DFT results

| Crystal | Space group | Theory | Density of electronic states at εF [per eV per atom] |
|---|---|---|---|
| intermetallic BaLaRh4 | F-43m | r2SCAN | 0.74 |
| intermetallic Ca3Zn2Ga | P4/mmm | r2SCAN | 0.48 |